At the DFT-r2SCAN level, wurtzite BP shows an average linear CTE at 1000 K of 5.9 10⁻⁶/K and an average linear CTE at 1300 K of 6.0 10⁻⁶/K.
According to r²SCAN+U, Ba4Mn3O10 (Cmce) has an average linear CTE at 100 K of 6.7 10⁻⁶/K, an average linear CTE at 200 K of 9.8 10⁻⁶/K, an average linear CTE at 300 K of 11.3 10⁻⁶/K, an average linear CTE at 400 K of 12.0 10⁻⁶/K, an average linear CTE at 500 K of 12.4 10⁻⁶/K and an average linear CTE at 700 K of 12.7 10⁻⁶/K.
According to DFT-r2SCAN, hcp Ru has an average linear CTE at 1000 K of 6.9 10⁻⁶/K and an average linear CTE at 1300 K of 7.0 10⁻⁶/K.
At the DFT-r2SCAN level, BaSnSi3O9 (P-6c2) shows an average linear CTE at 200 K of 1.8 10⁻⁶/K, an average linear CTE at 300 K of 2.6 10⁻⁶/K, an average linear CTE at 400 K of 3.2 10⁻⁶/K, an average linear CTE at 500 K of 3.6 10⁻⁶/K, an average linear CTE at 700 K of 4.0 10⁻⁶/K and an average linear CTE at 1000 K of 4.3 10⁻⁶/K.
According to DFT-r2SCAN, Sr3CaIrO6 (R-3c) has an average linear CTE at 1000 K of 13.2 10⁻⁶/K and an average linear CTE at 1300 K of 13.2 10⁻⁶/K.
According to DFT-r2SCAN, TaRuSb (F-43m) has an average linear CTE at 1000 K of 6.1 10⁻⁶/K and an average linear CTE at 1300 K of 6.1 10⁻⁶/K.
According to r²SCAN+U, LaCrO3 (R-3c) has an average linear CTE at 1000 K of 9.5 10⁻⁶/K.
According to DFT-r2SCAN, Ni3Ga7 (Im-3m) has an average linear CTE at 1000 K of 14.2 10⁻⁶/K and an average linear CTE at 1300 K of 14.3 10⁻⁶/K.